| crystal | theory | remark | harmonic free energy of adsorption at 10 Pa (200 °C) [eV] | harmonic free energy of adsorption at 10 Pa (300 °C) [eV] | harmonic free energy of adsorption at 10 Pa (400 °C) [eV] |
|---|---|---|---|---|---|
| Mo(N(CH3)2)4 adsorbed on Si-terminated hexagonal MoSi2(10-11) | optB88-vdW//rev-vdW-DF2 | the same calculation in rev-vdW-DF2 missed its lab check on binding energies | -0.49 | -0.11 | 0.28 |
| SiBr(CH3)3 on the (110) surface of tungsten | optB88-vdW//rev-vdW-DF2 | the same calculation in rev-vdW-DF2 missed its lab check on binding energies | 0.36 | 0.60 | 0.83 |
| SiCl3N(CH3)2 surface species on C54-TiSi2(131) with Si and Ti in the outermost layer (axis lengths a < b < c) | optB88-vdW//rev-vdW-DF2 | the same calculation in rev-vdW-DF2 missed its lab check on binding energies | 0.14 | 0.43 | 0.72 |
| SiCl2(CH3)2 on the (0001) surface of ruthenium | r2SCAN+rVV10//rev-vdW-DF2 | the same calculation in rev-vdW-DF2 missed its lab check on binding energies | 0.30 | 0.55 | 0.79 |
| AlH2(EtCp) adsorbed on Al/Ni-terminated NiAl(110) | optB88-vdW//rev-vdW-DF2 | the same calculation in rev-vdW-DF2 missed its lab check on binding energies; some starts fell apart, so it may be short-lived | -0.83 | -0.56 | -0.29 |
| AlI adsorbed on the Al-terminated Al3Ta(110) surface | RPBE//rev-vdW-DF2 | the same calculation in rev-vdW-DF2 missed its lab check on binding energies; the surface itself rearranges; some starts fell apart, so it may be short-lived | 0.02 | 0.27 | 0.51 |
| SiH3OC(CH3)(CHC(CH3)(O)) surface species on Mo(321) | rev-vdW-DF2 | this method missed its lab check on binding energies; a lower, chelated state may have been missed; some starts fell apart, so it may be short-lived | -2.74 | -2.41 | -2.08 |
| Al(N(CH3)2)2(EtCp) adsorbed on Al/Co-terminated CoAl(110) | r2SCAN+rVV10//rev-vdW-DF2 | the same calculation in rev-vdW-DF2 missed its lab check on binding energies; the slab's lower magnetic state isn't used | -2.22 | -1.86 | -1.50 |
| MoI3 adsorbed on Si-terminated Mo5Si3(110) | optB88-vdW//rev-vdW-DF2 | the same calculation in rev-vdW-DF2 missed its lab check on binding energies | -4.11 | -3.80 | -3.49 |
| SiCl2 on the (211) surface of rhodium | RPBE//rev-vdW-DF2 | the same calculation in rev-vdW-DF2 missed its lab check on binding energies; some starts fell apart, so it may be short-lived | -1.51 | -1.25 | -0.99 |
| N(CH3)3 adsorbed on Al-terminated θ-CuAl2(001) | optB88-vdW//rev-vdW-DF2 | the same calculation in rev-vdW-DF2 missed its lab check on binding energies | 0.25 | 0.50 | 0.74 |
| adsorbed N(CH3)3 on Al/Rh-terminated RhAl(110) | r2SCAN+rVV10//rev-vdW-DF2 | the same calculation in rev-vdW-DF2 missed its lab check on binding energies | 0.15 | 0.40 | 0.65 |
| Al(C2H5)2F adsorbed on Al/Ir-terminated IrAl(110) | RPBE//rev-vdW-DF2 | the same calculation in rev-vdW-DF2 missed its lab check on binding energies | 0.57 | 0.88 | 1.18 |
| PtF5 adsorbed at the (011) face of PtSi with Si termination (axis convention b < a < c) | r2SCAN+rVV10//rev-vdW-DF2 | the same calculation in rev-vdW-DF2 missed its lab check on binding energies; some starts fell apart, so it may be short-lived | -5.73 | -5.46 | -5.20 |
| HCHO adsorbed on the (010) surface of NiSi with mixed Ni/Si termination (lattice parameters b < a < c) | rev-vdW-DF2 | this method missed its lab check on binding energies | -1.05 | -0.79 | -0.53 |
| Al(CH3CH(CH2)CH3)2Cp adsorbed on Al-terminated Al3Ti(110) | rev-vdW-DF2 | this method missed its lab check on binding energies | 0.58 | 0.87 | 1.16 |